Simulation summary

Compound & Symmetry & Functional & Remark & Energy of mixing ΔE_mix (reference states: TiSe3 and TiTe3, both in space group P21/m) [meV/atom] \\
\hline
monoclinic TiTeSe2 & Pm & DFT-LDA & doubtful: it includes the strain energy of another functional's geometry & -1.820 \\
monoclinic ordered TiTe1.5Se1.5 & Pm & SCAN+rVV10 & doubtful: it includes the strain energy of another functional's geometry & 4.895 \\